| Formula | Space group | System | Functional | Result | expt. |
|---|---|---|---|---|---|
| Re2B3 | No. 187 | - | DFT-r2SCAN | shear modulus 273 GPa; Young's modulus 653 GPa | - |
| BaSc2Te4 | Pnma | interstitial H | the study of a defect (r2SCAN+rVV10, against HSE06's band edges) | defect's formation energy in mid-gap, under the growth that favours it 1.89 eV | - |
| Pt30Rh6Y11Ca | No. 164 | - | DFT-r2SCAN | bulk modulus 181 GPa | - |
| Sc9B6N4H4 | P3m1 | - | DFT-r2SCAN | volume 10.2 Å³ per atom | - |
| PtMg2O4 | No. 1 | - | DFT-r2SCAN | net moment 0.00 μB per atom | - |
| Ir4Mn | No. 14 | - | DFT-r2SCAN | shear modulus 184 GPa; Young's modulus 459 GPa | - |
| LiAl7As6S2 | Pmc21 | - | G0W0 with spin-orbit coupling | computed band gap 2.92 eV | - |
| AlNiCu2S4 | No. 7 | - | DFT-r2SCAN | density 3.96 g/cm³; energy above competing phases 42 meV/atom; cohesive energy 4.12 eV/atom | - |
| InLu2Si2 | No. 127 | - | DFT-r2SCAN | shear modulus 55 GPa; Young's modulus 135 GPa | - |
| Ti8Ga3N6 | No. 187 | - | DFT-r2SCAN | density 5.68 g/cm³; energy above competing phases 9 meV/atom; cohesive energy 5.94 eV/atom; states at Fermi level 0.26 per eV per atom | - |
| Ti2O | P42/mnm | - | DFT-r2SCAN | density 5.06 g/cm³; energy above competing phases 59 meV/atom; cohesive energy 6.00 eV/atom; states at Fermi level 0.57 per eV per atom | Ti2O (hexagonal, P-3m1): density = 5 g/cm³ (X-ray density) |
| Bi3Sn2Hf3Cs | No. 191 | - | r2SCAN+rVV10 | net moment 0.00 μB per atom | - |